DFT results

r2SCAN+U run on orthorhombic Ti₆MnTeO₁₆ (Fmmm) finished: ΔHf = -2.84 eV/atom
r²SCAN run on LiScSi2O6 (C2/c) finished: bulk elastic modulus = 112 GPa [experiment: bulk modulus 111 GPa (clinopyroxene HT-C2/c)]